Computed values

ThNbC2 (Pnma) | r2SCAN+rVV10 | density ρ 9.65 g/cm³ | formation energy ΔE_cp relative to the most competing phases -7 meV/atom | cohesive energy 7.67 eV atom⁻¹ | density of states at the Fermi energy 0.31 per eV per atom
LuWO₄ (#2) | r2SCAN+U+rVV10 | density ρ 9.56 g/cm³ | formation energy ΔE_cp relative to the most competing phases 110 meV/atom
Sc4Os7Ge6 (Im-3m) | r²SCAN | density ρ 12.02 g/cm³ | formation energy ΔE_cp relative to the most competing phases 29 meV/atom | cohesive energy 6.14 eV atom⁻¹ | density of states at the Fermi energy 0.87 per eV per atom
Zr₂Zn (#139) | r²SCAN | density ρ 6.72 g/cm³ | formation energy ΔE_cp relative to the most competing phases 18 meV/atom | cohesive energy 4.48 eV atom⁻¹ | density of states at the Fermi energy 0.94 per eV per atom